First-principles data

Se (P3121, no. 152), As_Se center, site fraction 1/27 by PBE+D3(BJ) => substitution energy 0.23 eV
V5B2Si (Fmmm, no. 69), Nb_V center (3-fold site), site fraction 1/20 by LDA (remark: doubtful: it includes the strain energy of another functional's geometry) => substitution energy 0.36 eV